Computed values

[DFT-r2SCAN] Ca3PbF8 in Pm-3m (remark: without LO-TO splitting): highest phonon wavenumber at q = 0 (without LO–TO splitting) = 397 1/cm
[PET-OMAD-S (machine-learned potential)] In2B3P3As2 in R3m: atomic volume = 16.8 Å³/atom
[DFT-r2SCAN] Cs3TaSe2Po2 in Fmm2: atomic volume = 47.3 Å³/atom
[DFT-r2SCAN] Cu1 Ni2 Pd1 Sc4 in R-3m, +0.5% biaxial strain in the (10-10) plane: lowest optical-branch frequency at the BZ center (negative for an imaginary mode) = 72.96 1/cm
[SevenNet-0+D3(BJ) (machine-learned potential)] Ga1 In1 S1 Se2 in Cc: atomic volume = 25.2 Å³/atom
[rVV10] BiAsSe in C2/m, at 0.5 GPa (remark: without LO-TO splitting): highest phonon wavenumber at q = 0 (without LO–TO splitting) = 203 1/cm
[DFT-PBEsol] Cr1 Sn4 in Im-3m, on the lattice of CrAl4: lowest optical-branch frequency at the BZ center (negative for an imaginary mode) = -78.80 1/cm
[DFT-r2SCAN] Co4 Si4 Ta1 Zr1 in Cmmm, -0.8% biaxial strain in the (001) plane: lowest optical-branch frequency at the BZ center (negative for an imaginary mode) = 102.7 1/cm